DFT results

Calculations on an ordered monolayer of the carboxylic acid C12H24O3 (R-COOH → RCOO* + ½ H2, R = 11-hydroxyundecyl) on bare Ni(111) surface (coverage 3.85 molecules nm⁻², 1 per surface cell) with optB88-vdW on rev-vdW-DF2 geometries (remark: not checked against measurements; uncertain by about 0.2 μB) yield a spin moment change Δms of the FM slab on coating of 0.1 μB per molecule. With optB88-vdW on rev-vdW-DF2 geometries, we obtain for an ordered monolayer of the thiol C11H22S (R-SH → RS* + ½ H2, R = undec-10-enyl) on bare Co(0001) surface (coverage 4.76 molecules nm⁻², 1 per surface cell) (remark: not checked against measurements; uncertain by about 0.2 μB) a spin moment change Δms of the FM slab on coating of -0.7 μB per molecule.